First-principles data

| compound | method | shortest interatomic distance to Fe at the top of the lowest hopping barrier [angstrom] | saddle-point height over the outermost atom of the clean surface, lowest-energy hopping path [angstrom] | QTAIM (Bader) charge at the saddle point of the lowest-barrier hop [e] | abs(ms) of the adatom from Hirshfeld partitioning, saddle point of the lowest-barrier hop [Bohr magnetons] |
|---|---|---|---|---|---|
| single Al atom adsorbed on Fe(100) | RPBE | 2.35 | 1.33 | 0.72 | 0.16 |